First-principles data

According to r²SCAN+rVV10, Au2BaSnTe4 in I222 has a number of electrons in occupied 5p states per Ba atom of 6.0, an occupied Ba 5p band centre relative to the VBM of -13.93 eV, a number of electrons in occupied 5d states per Au atom of 9.8, an occupied Au 5d band centre relative to the VBM of -3.65 eV, a number of electrons in occupied 5s states per Sn atom of 1.4 and an occupied Sn 5s band centre relative to the VBM of -8.45 eV. According to r2SCAN, Au3La3Pd2 in Cmcm has a number of electrons in occupied 5d states per La atom of 2.1, a mean energy of the filled lanthanum 5d states measured from the Fermi level of -2.56 eV, a number of electrons in occupied 4f states per La atom of 0.2, a mean energy of the filled lanthanum 4f states measured from the Fermi level of -2.52 eV, a number of electrons in occupied 4d states per Pd atom of 9.3 and a mean energy of the filled palladium 4d states measured from the Fermi level of -3.08 eV. According to r²SCAN+rVV10, C12H10CdN2O4 in I4_122 has a band gap pressure coefficient of 47.4 meV/GPa, a calculated dE_g/d ln V of -0.77 eV, a calculated slope of the minimum direct gap vs. ln(V/V_0) of -0.67 eV and a hydrostatic bulk modulus of 16.3 GPa. At the r2SCAN level, NaClF5 in Cmcm shows an average Na Bader charge of 0.93 e, an average Cl Bader charge of 1.58 e and an average F Bader charge of -0.50 e. At the r2SCAN level, CrInZr2 in P4/mmm shows a local magnetic moment on Zr of -0.30 Bohr magnetons and a local magnetic moment on Cr of 1.66 Bohr magnetons. At the r²SCAN+rVV10 level, InSe3Si in C2/m shows a number of electrons in occupied 5s states per In atom of 1.1, an occupied In 5s band centre relative to the VBM of -5.41 eV, a number of electrons in occupied 5p states per In atom of 1.6, a number of electrons in occupied 3p states per Si atom of 2.3, a number of electrons in occupied 4p states per Se atom of 4.4 and an occupied Se 4p band centre relative to the VBM of -3.03 eV. At the r2SCAN level, CoPt2 in Cm shows a mean Bader basin volume V_Bader of Co of 10.4 Å3 and a mean Bader basin volume V_Bader of Pt of 16.1 Å3. According to r2SCAN, MgRh3 in I4/mmm has an optical reflectivity R at 450 nm of 66 %, an optical reflectivity R at 550 nm of 66 %, an optical reflectivity R at 633 nm of 70 % and an optical reflectivity R at 650 nm of 70 %. According to r2SCAN, Cu2RhSr in Pmmn has a number of electrons in occupied 4d states per Rh atom of 8.8, a mean energy of the filled rhodium 4d states measured from the Fermi level of -1.89 eV, a number of electrons in occupied 3d states per Cu atom of 9.8 and a mean energy of the filled copper 3d states measured from the Fermi level of -2.86 eV. At the r2SCAN level, Ca2NiRhZn in Imm2 shows an orbital-resolved DOS at E_F for Ca 3d (eV⁻¹ per Ca atom) of 0.21, an orbital-resolved DOS at E_F for Ni 3d (eV⁻¹ per Ni atom) of 0.47, an orbital-resolved DOS at E_F for Rh 4d (eV⁻¹ per Rh atom) of 0.42 and an orbital-resolved DOS at E_F for Zn 3d (eV⁻¹ per Zn atom) of 0.014. At the r2SCAN level, B4O8Th in C2/c shows a C46 of 11.5 GPa. At the HSE06 level, La5PTe5 in C2/m shows a calculated SOC-corrected band gap of 0.00 eV.